Calculated properties

wurtzite aluminum nitride (P63mc, No. 186), nearest-neighbor Ge_Al–Zr_Al pair, charge +1, spin 1/2, about Cs symmetry, nucleus: Zr with 5 N at 2.04 to 2.71 Å, part of the defect and with the most spin by r²SCAN on HSE06 geometries (remark: this charge is never the stable one) → net spin on the atom (in its Voronoi cell) 0.584 electrons
HfO2 (hafnia) (Pca21, No. 29), nearest-neighbor Al_Hf–Ta_Hf pair, charge -1, spin 1/2, about C1 symmetry, nucleus: Al with 6 O at 1.89 to 2.10 Å, part of the defect, 3.73 Å from the atom with the most spin by PBEsol on HSE06 geometries (remark: the electron may be partly the host's own) → net spin on the atom (in its Voronoi cell) 0.000 electrons